formula; symmetry; system; functional; result
Ir2Ga; Pbam; -; r²SCAN; volume per atom 14.1 Å^3/atom
NaCaBiMoO₆; P2₁; (102) surface; r²SCAN; surface energy per unit area 0.62 J/m^2